DD-r²SCANH with spin-orbit coupling run on KLiTlGaF6 (F-43m) finished: computed band gap = 7.96 eV
G0W0 with spin-orbit coupling run on Ba3V6O17(O2) (P1) finished: computed band gap = 4.32 eV
r2SCAN run on Rh3KO6 (Cmcm, orthorhombic) finished: computed band gap = 0.00 eV
HSE06 run on FeSi6P4 (P1, triclinic) finished: computed band gap = 1.35 eV
r2SCAN run on GdNaSi2N4 (I-4, tetragonal) finished: computed band gap = 3.46 eV
r2SCAN run on CdTa2C (P-3m1, trigonal) finished: computed band gap = 0.00 eV
r²SCANh run on Ga7Mg16Ag8TlS32 (P-42m, tetragonal) finished: computed band gap = 2.93 eV
r2SCAN run on IrCa (I41/amd, tetragonal) finished: computed band gap = 0.00 eV
DD-r²SCANH with spin-orbit coupling run on Cs4BaCaH8 (Cmmm) finished: computed band gap = 5.09 eV
HSE06 run on Ag2InGaO4 (P-3m1) finished: computed band gap = 1.76 eV
r2SCAN run on Mo4BaN6 (Pmm2, orthorhombic) finished: computed band gap = 0.00 eV
DD-r²SCANH run on CaLi2O2 (P63/mmc, hexagonal) finished: computed band gap = 7.55 eV
HSE06 run on double perovskite CaBa2TeO6 finished: computed band gap = 5.22 eV
HSE06 run on Ti2Tl6O7 (R-3, rhombohedral) finished: computed band gap = 2.83 eV
r2SCAN run on BaCs2SiO4 (P213, cubic) finished: computed band gap = 4.75 eV
DD-RSH-CAM with r²SCAN's spin-orbit coupling run on InPb5Cs6Br18 (P-1, triclinic) finished: computed band gap = 1.70 eV